With DFT-PBEsol, we obtain for the band of the O-H stretch of OH bonded to Si (2 modes per cell) at the reacting site after the step Hf-O-H* + HfCl4 → Hf-O-HfCl3* + HCl (earlier: HfCl4 binds at O-H and loses Cl as HCl, then H2O replaces the grafted group's Cl with OH, releasing HCl (three times)) on α-cristobalite SiO2(101) slab bearing 4.9 single silanols (≡Si-OH) per square nanometer of surface (1.6 nm² cell) (remark: the product may have lower forms) an average bond length for the stretching mode of 0.976 angstrom.